Computed values

* Co$_7$Fe$_8$Ni (P4/mmm), +2% biaxial strain parallel to (001), zero out-of-plane strain: PBE largest atomic spin magnetic moment 2.821 μB, ⟨σ$_∥$⟩ (tension positive) 7.251 GPa
* O$_6$RbVW (Ima2): r2SCAN largest atomic spin magnetic moment 0.000 μB
* LuMn$_6$O$_{12}$V (C2/m): PBE+U largest atomic spin magnetic moment 3.990 μB
* manganese(II) bromide (P4$_2$/mnm): vdW-DF-C09 (remark: not the ground state) largest atomic spin magnetic moment 4.510 μB [expt.: MnBr2 (trigonal, P-3m1): ordered moment 5 μB (for Mn, 1.35 K)]
* Mn$_2$O$_7$Ta$_2$ (Fd$\bar{3}$m), +1.6% biaxial strain parallel to (001): HSE06 (remark: not the ground state) largest atomic spin magnetic moment 4.644 μB
* Ga$_8$Gd$_6$Rh$_7$Sn$_8$ (Fm$\bar{3}$m): PBE+U largest atomic spin magnetic moment 6.950 μB
* Tl2VCS (P-6m2), spins ferromagnetic: LDA (remark: doubtful) largest atomic spin magnetic moment 0.000 μB
* CrF$_{12}$Sb$_2$ (P$\bar{1}$): HSE06 largest atomic spin magnetic moment 3.756 μB
* barium iron niobate (I4/mmm): PBE+U largest atomic spin magnetic moment 4.288 μB
* F$_3$N$_3$Ni$_2$Ti$_2$ (R3), +1% biaxial strain parallel to (0001): PBE largest atomic spin magnetic moment 1.367 μB, E$_{strained}$ − E$_{unstrained}$ 2.040 meV per atom, ⟨σ$_∥$⟩ (tension positive) 3.090 GPa
* Cl$_2$S$_4$Sc$_2$V (I4/mmm): LDA largest atomic spin magnetic moment 1.438 μB
* scheelite-type samarium arsenate, -3.6% strain along the [100] axis, no transverse cell relaxation: PBEsol largest atomic spin magnetic moment 4.948 μB, E$_{strained}$ − E$_{unstrained}$ 11.92 meV per atom, axial stress under uniaxial loading (tensile positive) -8.775 GPa
* As$_2$MnNiO$_6$ (C2/c): PBE+U largest atomic spin magnetic moment 3.280 μB
* O$_{16}$Pt$_3$Sr$_8$V (I$\bar{4}$): r2SCAN largest atomic spin magnetic moment 0.940 μB
* BaCoCuO$_5$Y (P4mm): PBEsol largest atomic spin magnetic moment 0.172 μB
* Cl$_3$FeK (Pnma), -0.75% biaxial strain parallel to (010): PBEsol largest atomic spin magnetic moment 3.407 μB, E$_{strained}$ − E$_{unstrained}$ 0.676 meV per atom, ⟨σ$_∥$⟩ (tension positive) -0.392 GPa [expt.: unstrained Cl3FeK (Pnma): ordered moment 4.1 μB (for Fe, 4.2 K, neutron diffraction)]